a Pca2_1 Hf0.5Zr0.5O2 (011) slab in vacuum (4 cation layers) (3 H2O adsorbed per side and 1 H⁺ moved to the negative side from the positive side for every 37 Å², alternately stacked Hf and Zr planes, polar direction parallel to c) was studied in HSE06 on r2SCAN+rVV10 geometries (remark: not checked against measurements), where its surface energy per unit area (mean of both faces, relative to the crystal and free H2O at 0 K) equals 0.0 J/m2, its E − E_ref (ref.: bulk monoclinic P21/c with isolated H2O at 0 K) equals 38.9 meV per cation, its energy of the uncleaved crystal above the bulk monoclinic phase (space group P21/c) equals 66.5 meV per cation and its ΔE_ads per cell for H2O on the clean film (negative for exothermic adsorption) equals -7.908 eV.